First-principles data

BaPdIn in P213 by r²SCAN -> enthalpy of formation -0.7 eV atom⁻¹
Ba2H2O in Ibam by r²SCAN+rVV10 -> enthalpy of formation -1.4 eV atom⁻¹
V6WMo2 in Fmmm by r²SCAN -> enthalpy of formation -0.1 eV atom⁻¹
SrAuZn2In in I4mm by r²SCAN -> enthalpy of formation -0.4 eV atom⁻¹
Hf6PdSn2 in P-62m by r²SCAN -> enthalpy of formation -0.4 eV atom⁻¹
Rb2Cd3SiAs4 in Cm by r²SCAN+rVV10 -> enthalpy of formation -0.4 eV atom⁻¹
RbLi2PuI6 in R3 by r²SCAN+rVV10 -> enthalpy of formation -1.4 eV atom⁻¹
SrCuSb in P-6m2 by r²SCAN+rVV10 -> enthalpy of formation -0.8 eV atom⁻¹